DFT results

tetragonal Ba₂CoZnN (space group P4/mmm, no. 123), magnesium at the zinc position, 1/6 substitution by r2SCAN -> a 5.821 Å, c 3.525 Å, average distance from the dopant site to its 10 nearest neighbors 3.464 Å, relative change in mean atomic volume 0.944 %